First-principles data

Formula & Space group & System & Functional & Remark & Result \\
\hline
trigonal Al₂InNSb₂ & P3m1 & fixed InAl₂NAs₂ cell & PBEsol & - & DOS near EF (about ±0.4 eV) 0.369 states/eV per atom \\
monoclinic GaPd₂S₃ & Cm & - & r2SCAN & - & DOS near EF (about ±0.4 eV) 0.301 states/eV per atom \\
orthorhombic In₃Cd₇O₂ & Cmmm & - & mBEEF & - & DOS near EF (about ±0.4 eV) 0.270 states/eV per atom \\
rhombohedral NiCo₆Fe₂Sc₃ & R3̄m & - & PBEsol & doubtful & DOS near EF (about ±0.4 eV) 1.269 states/eV per atom \\
orthorhombic CrTiHf₂N₄ & Imma & - & r2SCAN & - & DOS near EF (about ±0.4 eV) 0.418 states/eV per atom; spin polarization near EF 4.70 %; maximum site-projected spin moment 2.416 μB \\
SrCu7O12 & Im-3 & - & PBEsol & doubtful & DOS near EF (about ±0.4 eV) 0.640 states/eV per atom \\
orthorhombic In₃Cr₂Hf₃ & Immm & magnetic ordering: ferromagnetic & PBEsol & - & DOS near EF (about ±0.4 eV) 0.876 states/eV per atom; spin polarization near EF -17.82 %; maximum site-projected spin moment 2.050 μB \\
orthorhombic triiron boride & Pnma & biaxial ε∥ = -1%, (010) plane & r2SCAN & - & DOS near EF (about ±0.4 eV) 0.459 states/eV per atom; spin polarization near EF -37.36 %; maximum site-projected spin moment 2.695 μB \\
Ni2GeS4 & Fd-3m & +3% biaxial strain in the (001) plane, other dimensions held & vdW-DF3-opt1 & - & DOS near EF (about ±0.4 eV) 0.716 states/eV per atom; strain energy per atom 16.59 meV/atom; avg. in-plane stress (+ = tension) 5.108 GPa \\
NbCo2 & P63/mmc & - & AM05 & - & DOS near EF (about ±0.4 eV) 1.471 states/eV per atom; spin polarization near EF -6.03 %; maximum site-projected spin moment 0.570 μB \\
Ta6WMo5 & Immm & - & HSE06 & - & DOS near EF (about ±0.4 eV) 0.648 states/eV per atom \\
Sr3Fe2O4Br2 & I4/mmm & on the lattice of Sr3Fe2O4Cl2 & HSEsol & doubtful: the run may have ended in a false, metastable or unconverged electronic or spin state & DOS near EF (about ±0.4 eV) 0.073 states/eV per atom; spin polarization near EF -99.88 % \\